r²SCAN+rVV10 gives w-GaN:Y with Y at 41.7% of cation sites (stress-free, one quasi-random Ga28Y20N48 cell, lowest unconstrained path found for polarization reversal in 48 formula units) a volume per cation site at the transition state of 27.97 Å³, a c/a (TS) of 1.523 and a calculated energy gap (at the transition state) of 1.96 eV. r²SCAN+rVV10 predicts that the polar Pca2₁ phase of HfO2 with 3.12 cat.% Sr and compensating vacancies on 1.56% of O sites ((111) film at -3% biaxial strain, one quasi-random Hf31SrO63 cell) has a volume per cation of 32.18 Å³, a mean anion polar displacement (fluorite reference) of 0.302 Å and a half the trace of the in-plane stress tensor (tensile positive) of -13.4 GPa. r²SCAN+rVV10 predicts that wurtzite Al0.75Sc0.25N with Ca on 6.25% of the cation sites and compensating vacancies on 2.08% of the N sites (stress-free, one quasi-random Al33Sc12Ca3N47 cell, lowest unconstrained path found for polarization reversal in 48 formula units) has a volume per cation site at the transition state of 23.44 Å³, a c/a (TS) of 1.533 and a calculated energy gap (at the transition state) of 1.90 eV. r²SCAN+rVV10 predicts that monoclinic Hf0.5Zr0.5O2, space group P21/c (clamped to the polar phase's (111) plane at +1% biaxial strain, in its own lowest orientation, one quasi-random Hf16Zr16O64 cell) has a volume per cation of 33.09 Å³ and a half the trace of the in-plane stress tensor (tensile positive) of -5.3 GPa. r²SCAN+rVV10 gives layered hexagonal (held flat) Al0.67Sc0.33N with Y on 8.33% of the cation sites (clamped to the wurtzite phase's (0001) plane at +1% biaxial strain, one quasi-random Al28Sc16Y4N48 cell) a volume per cation of 22.11 Å³, a c/a ratio of 1.347 and a half the trace of the in-plane stress tensor (tensile positive) of -16.7 GPa. r²SCAN+rVV10 gives w-AlN:B with B at 16.7% of cation sites ((0001) film at +2% biaxial strain, one quasi-random Al40B8N48 cell) a volume per cation of 19.63 Å³, a c/a ratio of 1.554, an internal parameter u averaged over the cell of 0.3858 and a half the trace of the in-plane stress tensor (tensile positive) of 9.4 GPa. r²SCAN+rVV10 gives polar orthorhombic (Pca21) HfO2 with Al on 12.5% of the cation sites, Ti on 6.25% of the cation sites and compensating vacancies on 3.12% of the O sites (stress-free, one quasi-random Hf26Al4Ti2O62 cell) (remark: the polar phase is strongly distorted) a volume per cation of 32.43 Å³ and a mean anion polar displacement (fluorite reference) of 0.205 Å. r²SCAN+rVV10 gives wurtzite ZnO with Mg on 50% of the cation sites ((0001) film at +1% biaxial strain, one quasi-random Zn24Mg24O48 cell, uniform polarization reversal through the layered hexagonal structure) a volume per cation site at the transition state of 21.09 Å³, a c/a (TS) of 1.381 and a calculated energy gap (at the transition state) of 2.69 eV. r²SCAN+rVV10 predicts that ZrO2 in the monoclinic P21/c structure with 3.12% O-site vacancies, uncompensated (clamped to the polar phase's (111) plane at 0% biaxial strain, in its own lowest orientation, Zr32O62 cell) (remark: the monoclinic phase is strongly distorted) has a volume per cation of 35.32 Å³ and a half the trace of the in-plane stress tensor (tensile positive) of 3.4 GPa. r²SCAN+rVV10 predicts that wurtzite GaN with Gd on 41.7% of the cation sites (stress-free, one quasi-random Ga28Gd20N48 cell, uniform polarization reversal through the layered hexagonal structure) (remark: 4f levels left out) has a volume per cation site at the transition state of 28.22 Å³, a c/a (TS) of 1.338 and a calculated energy gap (at the transition state) of 1.41 eV. r²SCAN+rVV10 gives wurtzite AlN alloyed with Zn at 2.08% of the metal sites and O at 2.08% of the non-metal sites (stress-free, one quasi-random Al47ZnN47O cell, uniform polarization reversal through the layered hexagonal structure) a volume per cation site at the transition state of 19.64 Å³, a c/a (TS) of 1.302 and a calculated energy gap (at the transition state) of 3.82 eV. r²SCAN+rVV10 predicts that non-polar orthorhombic (Pbcn) HfO2 with Sn on 18.8% of the cation sites (stress-free, one quasi-random Hf26Sn6O64 cell) has a volume per cation of 36.24 Å³.